DFT results

When the gas-phase reaction SiFI3 → SiFI + I2 is calculated with optB88-vdW//PBE0-D3(BJ) (remark: not checked against measurements), the 298 K enthalpy of reaction is 248.2 kJ mol⁻¹.